r2SCAN+D3(BJ) gives Ta₂WS₄Se₂ (P6̄m2, No. 187) (-1.5% biaxial strain in the (0001) plane) a volume of 19.8 Å³ per atom. MACE-MPA-0 (machine-learned potential) gives BiRhBaO₆ (P3̄1c, No. 163) a formation energy of -1.43 eV per atom. r2SCAN gives InAlCuAgTe₄ (I4̄, No. 82) an elastic constant C33 of 64.05 GPa, an elastic constant C44 of 26.55 GPa, a Poisson's ratio (Hill average) of 0.324, a longitudinal speed of sound in a polycrystal of 3.654 km/s, a transverse speed of sound in a polycrystal of 1.866 km/s and an elastic Debye temperature of 199.4 K. M06-SX predicts that Ag₃NO₃Se (R3c, No. 161) (+1.5% uniaxial strain along [1-100], other dimensions held) has a calculated band gap of 2.17 eV.